Computed values

crystal, system, functional, remark, initial-state contribution to the Ga 1s binding energy shift from the average over Ga atoms in the defect-free film [eV], "Ga 1s binding energy shift in the initial-state approximation, relative to the same atom without the defect [eV]"
amorphous InGaZnO4, "Ga atom (bonded to 4 O; 3.82 Å from the defect) at an O vacancy (charge +2; the missing O was bonded to 3 In and 1 Ga; nearest metals In at 2.2 Å, Ga at 2.4 Å, In at 2.4 Å, In at 2.6 Å and Ga at 3.4 Å)", DFT (r2SCAN), "not checked against measurements; a learned potential made the glass; without the cell's charged background, about 0.2 eV higher per unit of positive charge; with the core hole its sign may differ", -0.08, 0.01
amorphous indium gallium zinc oxide with an atomic ratio of In:Ga:Zn = 1:1:2, "Ga atom (bonded to 4 O; 3.52 Å from the defect) at interstitial H (charge +1; as a hydroxyl; nearest metals Zn at 2.3 Å, In at 2.6 Å, In at 2.8 Å, Ga at 2.8 Å and Zn at 3.3 Å)", DFT (r2SCAN), "not checked against measurements; a learned potential made the glass; without the cell's charged background, about 0.2 eV higher per unit of positive charge; with the core hole its sign may differ", 0.41, 0.07
amorphous indium gallium oxide with an atomic In:Ga ratio of 2:1, "Ga atom (bonded to 4 O; 2.50 Å from the defect) at interstitial H (charge -1; as H on metal; nearest metals In at 1.9 Å, In at 1.9 Å, Ga at 2.5 Å, Ga at 2.6 Å and In at 3.2 Å)", DFT (r2SCAN), "not checked against measurements; a learned potential made the glass; usually not the lowest form at this charge; includes a lasting rearrangement of the glass; without the cell's charged background, about 0.2 eV higher per unit of positive charge; with the core hole its sign may differ", -0.03, -0.17
amorphous indium gallium zinc oxide with an atomic ratio of In:Ga:Zn = 3:2:1, "Ga atom (bonded to 5 O; 3.97 Å from the defect) at an O vacancy holding two H (charge 0; as two H on metals; the missing O was bonded to 2 In and 1 Zn; nearest metals In at 2.0 Å, Zn at 2.3 Å, In at 2.4 Å, Ga at 2.8 Å and Ga at 3.4 Å)", DFT (r2SCAN), not checked against measurements; a learned potential made the glass; with the core hole its sign may differ, 0.39, 0.09
amorphous gallium zinc oxide with an atomic Ga:Zn ratio of 5:1, "Ga atom (bonded to 5 O; 3.27 Å from the defect) at an O vacancy holding one H (charge -1; as H on metal; the missing O was bonded to 3 Ga; nearest metals Ga at 1.6 Å, Ga at 1.8 Å, Ga at 2.1 Å, Ga at 3.4 Å and Ga at 3.4 Å)", DFT (r2SCAN), "not checked against measurements; a learned potential made the glass; metals trap two of the electrons, and in HSE06 such forms are almost never as stable as charge +1; without the cell's charged background, about 0.2 eV higher per unit of positive charge; with the core hole its sign may differ", 0.13, 0.02
amorphous In-Ga-Zn oxide (In:Ga:Zn = 2:1:2), "Ga atom (bonded to 4 O; 3.36 Å from the defect) at interstitial H (charge -1; as H on metal; nearest metals Zn at 1.5 Å, Zn at 1.9 Å, Zn at 2.3 Å, In at 2.7 Å and Zn at 3.3 Å)", DFT (r2SCAN), "not checked against measurements; a learned potential made the glass; usually not the lowest form at this charge; includes a lasting rearrangement of the glass; without the cell's charged background, about 0.2 eV higher per unit of positive charge; with the core hole its sign may differ", -0.03, 0.04
amorphous indium gallium zinc oxide with an atomic ratio of In:Ga:Zn = 1:2:1, "Ga atom (bonded to 4 O; 3.42 Å from the defect) at an O vacancy holding one H (charge +1; as H on metal; the missing O was bonded to 3 In and 1 Ga; nearest metals In at 1.9 Å, In at 2.5 Å, In at 2.6 Å, Ga at 2.7 Å and Zn at 3.0 Å)", DFT (r2SCAN), "not checked against measurements; a learned potential made the glass; includes a lasting rearrangement of the glass; without the cell's charged background, about 0.2 eV higher per unit of positive charge; with the core hole its sign may differ", -0.38, -0.29
amorphous In-Ga oxide (In:Ga = 3:1), "Ga atom (neighbours O at 1.86, 1.89 and 1.89 Å; H at 1.53 Å; nearest metal In at 3.00 Å; 1.53 Å from the defect) at an O vacancy holding two H (charge 0; as two H on metals; the missing O was bonded to 1 In and 2 Ga; nearest metals Ga at 1.8 Å, In at 2.2 Å, Ga at 2.5 Å, Ga at 2.9 Å and Ga at 3.5 Å)", DFT (r2SCAN), not checked against measurements; a learned potential made the glass; with the core hole its sign may differ, -0.62, -0.59